Simulation summary

a-Ta<sub>2</sub>O<sub>5</sub>, reaction Ta-O + HF → Ta-F + H-O of one molecule with one Ta-O bond, at one 2.06 Å bond picked for a low transition state, with the attacked Ta bonded to 5 O, and the leaving O to 2 Ta at an angle of 139° to the bond, with the molecule beside it, before it reacts by r2SCAN+rVV10 (remark: a learned potential made the glass; other bonds change too) => Bader charge on the attacked Ta atom 2.92 e, QTAIM charge of the leaving O atom -1.14 e, partial charge (Bader) on the molecule's F -0.79 e, QTAIM charge of the transferred H atom 0.76 e